α-cristobalite SiO2(101) with 4.9 single silanols per nm², band of the antisymmetric Si-C stretch of CH3 bonded to Si (mixed with the rock of CH3 bonded to Si; one mode per cell) at the reacting site before the step O-SiMe3* + MgCp2 → O-Mg(C5H5)* + Si(C5H5)Me3 (earlier: SiMe3(NMe2) binds at O-H and loses NMe2 as HNMe2), 1.6 nm² cell / PBEsol / mean bond distance of the stretching bonds: 1.865 angstrom